Calculated properties

## isolated yttrium adatom on Ru(0001) at full hydrogen coverage of the fcc hollows
r2SCAN+rVV10 results
remark: the adatom is metastable, as it's lower once it enters or rearranges the surface
shortest distance to an Ru atom at the most stable adsorption site: 2.67 Å
height h at the preferred adsorption site, above the top atom of the clean surface: 1.15 Å
Bader charge in the ground-state adsorption site: 1.52 e
unsigned Hirshfeld spin moment of the adatom in its ground-state adsorption site: 0.00 μB